DFT results

formula	case	functional	shortest O-Mo distance [Å]	Bader charge of the O solute [e]	Voronoi volume of the O solute [Å³]
interstitial O at the asymmetric 33.6° grain boundary (-2 -13 5)/(-3 -3 2) (Σ33) in bcc Mo	site ranked 18 of 90 from the most stable by a learned potential, 0.72 solute atoms per nm²	r2SCAN	2.11	-1.27	10.3